Relaxed structures from a DFT study of interstitial O near the interface of orthorhombic Hf0.5Zr0.5O2(100) on amorphous Al2O3

They can include metastable forms and reference structures, such as a clean host or a free molecule. Learned potentials proposed many of the starting structures, and made any amorphous part.

A periodic cell (Al108Hf50O363Zr50), relaxed in HSE06:
571
Lattice="11.3553 11.343 0 -11.2586 11.343 0 0 0 24.4208" pbc="T T T"
O 7.17 15.328 0.047
O -7.691 8.174 0.113
O 3.633 8.179 0.132
O -3.777 8.69 0.111
O 7.567 8.65 0.084
O -6.82 10.768 0.091
O 4.493 10.784 0.087
O -5.043 12.918 0.095
O 6.257 12.967 0.078
O -4.142 15.29 0.062
O -2.636 17.447 0.138
O 1.386 3.405 0.171
O -2.666 6.118 0.172
O 1.437 14.736 0.157
O -6.553 15.824 0.23
O 4.753 15.849 0.221
O -1.223 10.072 0.392
O 10.083 10.073 0.39
O -0.155 6.47 0.534
O -9.5 10.99 0.517
O 1.815 10.988 0.522
O -2.268 13.519 0.479
O 9.041 13.548 0.492
O -0.131 17.787 0.511
Zr -4.889 11.087 0.947
Zr 6.426 11.149 0.927
Zr -2.424 4.261 1.15
Zr 4.171 6.379 1.065
Zr -9.352 12.986 1.125
Zr 1.956 12.989 1.128
Zr -2.362 15.596 1.111
Zr 4.194 17.733 1.054
Zr -0.162 19.647 1.216
Zr -0.181 8.321 1.252
Hf 1.096 5.078 1.438
Hf 1.13 16.403 1.416
Hf -3.75 7.217 1.503
Hf -8.066 9.731 1.458
Hf 3.248 9.749 1.454
Hf -5.732 14.356 1.451
Hf 5.601 14.412 1.46
Hf -3.692 18.556 1.507
Hf -1.383 11.956 1.55
Hf 9.927 11.974 1.552
O -7.48 13.13 1.776
O 3.827 13.187 1.8
O 8.16 11.006 1.939
O -3.139 10.948 1.965
O -0.646 4.081 2.091
O 1.576 8.601 2.088
O -0.597 15.359 2.057
O 1.575 19.945 2.065
O 5.954 6.118 2.226
O -5.38 6.191 2.234
O -1.85 7.928 2.416
O -1.807 19.281 2.411
O 0.428 1.156 2.495
O -6.223 10.207 2.461
O 5.077 10.3 2.461
O 0.469 12.479 2.484
O 2.85 16.99 2.519
O 2.828 5.662 2.55
O -3.924 14.731 2.562
O 7.362 14.789 2.554
O -7.459 8.005 2.734
O -5.196 12.538 2.702
O 6.112 12.608 2.692
O -2.829 17.008 2.749
O 1.642 3.422 2.794
O -2.937 5.686 2.798
O 3.921 8.034 2.757
O 1.683 14.746 2.783
O -0.725 10.269 2.872
O -0.718 21.665 2.882
O 7.094 8.668 2.996
O 0.408 6.439 3.115
O -4.203 8.548 3.104
O -8.662 10.924 3.124
O 2.656 10.969 3.119
O 0.437 17.738 3.089
O -1.86 13.09 3.218
O 9.456 13.152 3.201
O -6.375 15.171 3.222
O 4.931 15.297 3.219
Zr -2.498 9.646 3.699
Zr 8.786 9.671 3.705
Zr -6.917 11.97 3.719
Zr 4.388 12.059 3.701
Zr -0.145 2.9 3.783
Zr 2.17 7.427 3.803
Zr -0.103 14.222 3.773
Zr -4.568 16.35 3.784
Zr 2.152 18.778 3.785
Zr -4.711 5.146 3.863
Hf 5.347 8.861 4.037
Hf 3.09 4.075 4.144
Hf -1.41 6.368 4.074
Hf -5.983 8.648 4.085
Hf -10.506 10.896 4.108
Hf 0.821 10.89 4.11
Hf -3.698 13.141 4.09
Hf 7.621 13.217 4.068
Hf 3.119 15.447 4.114
Hf -1.356 17.69 4.083
O 6.077 6.968 4.649
O -3.572 11.096 4.64
O 7.738 11.17 4.609
O -8.112 13.329 4.609
O 3.223 13.389 4.638
O 0.988 20.202 4.645
O -1.288 4.347 4.673
O 5.087 5.957 4.703
O -5.86 6.619 4.707
O 1.023 8.858 4.68
O -1.219 15.651 4.66
O 0.145 1.28 5.13
O -2.074 8.106 5.084
O -6.617 10.382 5.116
O 4.666 10.482 5.126
O 0.21 12.621 5.128
O 2.464 17.179 5.124
O -2.061 19.424 5.053
O 2.376 5.843 5.178
O -4.346 14.842 5.203
O 6.999 14.905 5.184
O 1.294 3.543 5.405
O -3.203 5.843 5.38
O -7.751 8.124 5.384
O 3.713 8.09 5.391
O -0.903 10.357 5.446
O -5.457 12.612 5.38
O 5.865 12.69 5.361
O 1.37 14.895 5.414
O -3.076 17.098 5.394
O 10.368 10.361 5.453
O -0.201 6.571 5.83
O -4.681 8.853 5.804
O 6.704 9.007 5.764
O -9.225 11.085 5.843
O 2.095 11.092 5.849
O -2.413 13.35 5.827
O 8.898 13.388 5.829
O 4.397 15.655 5.841
O -0.113 17.919 5.8
O 4.143 4.141 5.972
Zr -2.563 4.094 6.411
Zr -0.29 8.62 6.412
Zr -4.804 10.881 6.4
Zr 6.52 10.964 6.394
Zr -9.304 13.132 6.404
Zr 1.998 13.133 6.414
Zr -2.507 15.394 6.434
Zr 4.274 17.714 6.411
Zr -0.268 19.964 6.406
Zr 4.135 6.308 6.534
Hf -3.562 18.755 6.626
Hf 0.932 5.131 6.731
Hf -3.54 7.423 6.718
Hf -8.06 9.695 6.747
Hf 3.264 9.686 6.739
Hf -1.274 11.943 6.73
Hf 10.028 11.963 6.725
Hf 5.539 14.238 6.748
Hf 1.012 16.488 6.724
Hf -5.79 14.181 6.763
O 6.042 6.24 7.214
O -0.736 3.986 7.318
O -5.228 6.271 7.26
O 1.547 8.567 7.301
O -2.991 10.822 7.32
O 8.311 10.87 7.331
O -7.485 12.994 7.316
O 3.828 13.077 7.307
O -0.677 15.342 7.316
O 1.57 19.931 7.299
O 0.456 1.103 7.738
O 0.503 12.458 7.74
O 2.775 17.011 7.709
O -1.778 19.288 7.715
O 2.686 5.648 7.772
O -1.782 7.961 7.768
O -6.26 10.192 7.802
O 5.047 10.208 7.784
O -4.009 14.743 7.771
O 7.309 14.764 7.761
O -2.859 5.679 7.993
O 3.873 7.949 8.035
O -7.417 7.951 8.007
O -0.655 10.201 8.043
O 6.18 12.513 8.045
O -2.841 17.011 7.988
O -0.627 21.531 8.041
O 1.605 3.376 8.065
O -5.124 12.483 8.052
O 1.654 14.735 8.061
O 7.145 8.501 8.41
O 0.419 17.652 8.444
O 0.369 6.305 8.461
O -4.135 8.521 8.458
O -8.62 10.783 8.518
O 2.692 10.805 8.496
O -1.853 13.12 8.48
O 9.459 13.122 8.488
O -6.366 15.323 8.511
O 4.949 15.34 8.493
Zr -4.678 5.159 9.017
Zr 2.095 7.389 9.05
Zr 4.432 11.92 9.047
Zr -4.633 16.491 9.012
Zr 2.164 18.726 9.008
Zr -0.199 2.856 9.06
Zr -2.459 9.71 9.088
Zr 8.824 9.695 9.061
Zr -6.879 11.902 9.06
Zr -0.151 14.208 9.056
Hf -10.492 10.808 9.3
Hf 0.829 10.826 9.306
Hf -1.395 17.73 9.328
Hf 3.092 3.988 9.395
Hf -1.427 6.39 9.364
Hf -5.921 8.569 9.409
Hf 5.39 8.572 9.404
Hf -3.653 13.191 9.422
Hf 7.66 13.191 9.421
Hf 3.148 15.346 9.37
O -5.924 6.534 9.836
O 5.376 6.532 9.82
O 0.937 8.824 9.934
O 3.249 13.309 9.945
O 0.991 20.15 9.927
O -1.225 4.369 10.007
O -3.583 11.169 9.985
O 7.718 11.168 9.974
O -8.057 13.299 9.957
O -1.188 15.711 9.995
O 2.498 17.075 10.241
O 0.198 1.186 10.311
O 2.444 5.727 10.266
O 0.249 12.54 10.308
O -4.23 14.933 10.348
O 7.082 14.932 10.345
O -2.002 8.117 10.426
O -1.957 19.453 10.394
O -6.557 10.323 10.519
O 4.748 10.329 10.508
O -3.194 17.226 10.546
O -3.238 5.883 10.553
O -0.994 10.436 10.639
O 10.306 10.425 10.633
O 1.313 3.472 10.736
O -7.777 8.056 10.668
O 3.524 8.056 10.68
O -5.514 12.684 10.727
O 5.791 12.688 10.721
O 1.358 14.824 10.724
O -4.518 8.896 11.01
O 6.799 8.898 10.984
O -0.171 6.621 11.183
O -9.193 10.919 11.202
O 2.119 10.932 11.196
O -2.363 13.369 11.164
O 8.943 13.366 11.165
O -6.897 15.578 11.242
O 4.412 15.578 11.23
O -0.141 17.957 11.171
Zr -9.386 12.89 11.543
Zr 1.923 12.906 11.536
Zr 4.1 6.276 11.647
Zr 4.149 17.619 11.641
Zr -0.198 20.094 11.643
Zr -2.681 4.157 11.659
Zr -0.25 8.762 11.662
Zr -4.788 10.856 11.707
Zr 6.518 10.861 11.698
Zr -2.635 15.505 11.653
Hf 0.804 5.058 11.897
Hf 0.844 16.406 11.884
Hf -3.434 7.416 11.969
Hf -3.381 18.76 11.957
Hf -7.918 9.533 12.121
Hf 3.391 9.54 12.12
Hf -1.252 11.96 12.181
Hf 10.057 11.951 12.172
Hf -5.935 14.068 12.231
Hf 5.373 14.073 12.225
O -5.407 6.845 12.344
O 5.902 6.854 12.334
O -0.856 4.13 12.659
O 2.355 5.932 12.745
O -2.866 10.683 12.717
O 8.437 10.684 12.708
O -0.808 15.473 12.654
O 2.397 17.276 12.73
O 1.504 8.542 12.797
O -7.85 13.322 12.773
O 3.459 13.326 12.768
O 1.549 19.881 12.791
O 0.381 1.643 12.935
O 0.432 12.99 12.932
O -4.162 14.724 12.964
O 7.144 14.725 12.966
O -2.994 5.707 13.102
O -1.63 8.088 13.136
O -0.188 10.359 13.118
O -2.948 17.053 13.096
O -1.583 19.43 13.123
O -0.143 21.697 13.111
O -6.103 9.788 13.19
O 5.207 9.788 13.177
O -5.156 12.25 13.219
O 6.149 12.251 13.213
O -7.495 7.705 13.436
O 3.815 7.709 13.441
O -3.918 8.257 13.836
O 7.39 8.258 13.826
O -1.884 1.98 13.905
Al -0.346 2.986 13.948
O 1.361 3.878 13.916
Al -5.682 7.807 13.894
Al 5.628 7.81 13.888
O -8.438 10.439 13.905
O 2.874 10.441 13.907
O -1.833 13.323 13.905
Al -0.295 14.333 13.945
O 1.411 15.221 13.915
Al 2.154 18.509 14.05
Al 2.109 7.167 14.058
Al -2.634 9.509 14.087
Al 8.674 9.51 14.077
O -6.852 15.147 14.145
O 4.455 15.15 14.139
Al 2.884 2.908 14.197
Al 1.202 9.917 14.2
Al 2.934 14.252 14.195
Al 1.246 21.258 14.194
Al -3.343 14.073 14.363
Al 7.964 14.075 14.366
O 0.312 6.379 14.476
O 0.358 17.722 14.468
Al -1.127 7.362 14.747
Al -3.58 17.092 14.744
Al -1.082 18.704 14.736
Al -3.626 5.749 14.751
O -5.378 6.087 14.795
O 5.926 6.087 14.787
Al -4.857 11.67 14.847
Al 6.451 11.672 14.842
Al -7.093 9.947 15.012
Al 4.215 9.945 15.014
Al 4.473 5.18 15.206
Al 4.521 16.524 15.202
O 1.584 8.43 15.297
O -3.526 10.55 15.273
O 7.783 10.552 15.266
O 1.631 19.772 15.291
O -3.217 4.146 15.418
Al 0.963 4.968 15.409
O 2.755 5.82 15.363
O -1.27 9.059 15.407
O -3.17 15.49 15.411
Al 1.011 16.314 15.403
O 2.803 17.164 15.356
O -1.222 20.4 15.397
O -6.034 8.526 15.496
O 5.279 8.529 15.492
O -4.255 13.151 15.497
O 7.047 13.154 15.497
O -0.506 3.877 15.59
O -10.53 10.976 15.639
O 0.78 10.975 15.643
O -8.92 13.448 15.558
O 2.395 13.443 15.556
O -0.458 15.223 15.585
O -2.386 6.607 15.737
O -2.338 17.949 15.73
O -6.241 11.319 15.81
O 5.069 11.316 15.808
O -8.065 9.933 16.532
O 3.244 9.932 16.533
Al -9.599 12.242 16.512
Al 1.717 12.24 16.513
Al -0.286 9.964 16.594
Al -0.241 21.307 16.587
Al -1.94 3.995 16.658
Al -1.894 15.342 16.651
O 4.446 4.901 16.959
Al -5.183 8.152 17.001
Al 6.125 8.151 16.999
Al 2.211 8.64 16.958
Al -3.09 10.306 16.968
Al 8.216 10.307 16.961
O 4.493 16.244 16.954
Al 2.258 19.982 16.951
O 1.164 5.233 17.229
Al -3.927 13.335 17.192
Al 7.377 13.335 17.192
O 1.212 16.577 17.223
O -2.227 2.332 17.273
O -3.447 8.633 17.335
O 7.86 8.632 17.329
O -2.175 13.678 17.265
O -4.656 6.465 17.431
O -1.486 10.909 17.446
O 9.819 10.906 17.442
O -4.609 17.807 17.427
Al 2.919 5.662 17.484
Al -6.966 10.999 17.497
Al 4.347 10.998 17.497
Al 2.966 17.006 17.48
Al -2.749 6.883 17.68
Al -2.703 18.226 17.676
O 0.474 1.387 17.754
O 3.086 7.381 17.781
O 0.717 9.168 17.818
O -3.945 11.645 17.765
O 7.36 11.643 17.761
O 0.53 12.727 17.753
O 3.133 18.725 17.776
O 0.763 20.51 17.81
O -5.958 9.421 17.932
O 5.347 9.416 17.932
O -8.47 11.975 17.857
O 2.842 11.972 17.86
O -4.807 14.575 17.889
O 6.497 14.574 17.895
Al -5.317 16.208 17.914
Al 5.988 16.209 17.91
O -2.319 5.083 17.991
O -2.276 16.425 17.987
Al -1.192 1.207 18.195
Al -1.138 12.556 18.183
O -0.977 7.152 18.269
O -0.931 18.491 18.265
Al 0.212 5.852 18.602
Al 0.261 17.193 18.599
O -6.199 11.646 19.004
O 5.113 11.65 18.999
Al -9.616 12.425 19.178
Al 1.695 12.417 19.18
O 3.102 5.342 19.307
Al 0.046 8.337 19.317
O 3.148 16.685 19.301
Al 0.092 19.68 19.307
O 1.212 6.996 19.498
Al -4.371 11.447 19.476
Al 6.938 11.449 19.473
O 1.258 18.34 19.491
Al -6.314 9.219 19.616
Al 4.995 9.211 19.616
O -3.324 6.809 19.727
O -5.397 16.284 19.68
O 5.905 16.29 19.675
O -3.281 18.153 19.72
O -1.128 2.097 19.769
O 1.666 2.837 19.757
O -0.461 4.724 19.774
Al 3.053 7.239 19.77
O -8.09 9.199 19.841
O 3.219 9.195 19.845
O -1.082 13.431 19.762
O 1.716 14.174 19.751
O -0.413 16.059 19.765
Al 3.1 18.586 19.763
O -6.32 7.48 19.869
O 4.989 7.474 19.877
Al -2.269 5.138 19.961
O -10.781 11.187 19.987
O 0.531 11.181 19.992
Al -2.222 16.476 19.951
O -1.471 8.904 20.146
O -2.518 11.497 20.068
O 8.795 11.505 20.057
O -1.425 20.25 20.136
Al 3.089 15.221 20.246
O -3.191 3.699 20.316
Al 3.04 3.881 20.255
Al -5 6.466 20.346
O -6.818 14.181 20.342
O 4.489 14.179 20.333
O -3.14 15.036 20.317
Al 0.068 3.188 20.41
Al 6.308 6.459 20.354
O -4.908 10.018 20.365
O 6.4 10.018 20.359
Al -6.818 12.425 20.447
Al 4.494 12.422 20.444
O -4.467 12.977 20.363
O 6.843 12.98 20.364
Al 0.116 14.523 20.401
O -8.497 11.884 20.508
O 2.815 11.878 20.513
Al -4.989 14.725 20.483
Al 6.316 14.729 20.47
Al -2.676 13.304 20.639
Al 8.633 13.312 20.641
Al -9.253 10.24 20.749
Al -1.067 10.595 20.67
Al 10.241 10.595 20.667
Al 2.058 10.233 20.757
O 0.829 8.934 20.985
O 0.874 20.283 20.971
Al -2.35 19.044 21.137
Al -2.396 7.699 21.151
O -1.98 5.995 21.569
O -1.932 17.339 21.552
O 3.041 7.169 21.824
O 3.084 18.514 21.811
O 2.501 4.296 21.947
O 2.548 15.634 21.937
O -3.56 8.713 22.042
O 7.746 8.717 22.027
O -6.264 11.647 21.972
O 5.051 11.639 21.965
O 0.199 2.758 22.122
O -4.888 6.271 22.083
Al -4.993 10.304 22.115
Al 6.32 10.289 22.112
O 0.253 14.085 22.111
O -4.83 17.596 22.09
O -5.024 14.864 22.296
O 6.272 14.888 22.282
Al 0.277 8.114 22.424
O -8.524 10.095 22.419
O 2.791 10.088 22.425
O -1.01 10.561 22.423
O 10.29 10.563 22.419
O -2.527 13.401 22.405
O 8.775 13.417 22.41
O 0.518 17.698 22.444
Al 0.323 19.456 22.407
O 0.474 6.357 22.466
O -6.011 8.896 22.562
O 5.306 8.884 22.568
Al 2.175 17.243 22.65
Al 2.133 5.902 22.668
Al 3.604 8.547 22.82
Al -7.713 8.553 22.806
Al 1.773 2.981 22.92
O -1.437 7.986 22.902
Al 1.827 14.314 22.908
O -1.388 19.327 22.89
Al -4.712 7.792 23.117
Al 6.611 7.776 23.117
Al -7.625 11.482 23.112
Al 3.69 11.482 23.101
Al -1.241 6.008 23.3
Al -1.199 17.346 23.278
Al -1.13 2.478 23.427
Al -2.459 9.58 23.413
Al 8.85 9.574 23.409
O -3.88 10.866 23.395
O 7.418 10.859 23.404
O -8.543 12.943 23.387
O 2.771 12.938 23.388
Al -3.966 13.83 23.399
Al -1.075 13.8 23.415
Al 7.332 13.874 23.381
Al -5.191 16.321 23.42
Al 6.105 16.345 23.408
O -1.265 4.235 23.783
Al 0.242 10.673 23.827
O -1.216 15.563 23.757
O 0.859 20.278 23.833
Al 0.287 22.018 23.826
O 0.815 8.936 23.851
O -0.17 1.097 24.234
O -0.111 12.434 24.233
O -5.377 6.696 24.341
O 5.927 6.687 24.344
O 2.443 5.832 24.395
O 2.472 17.172 24.378
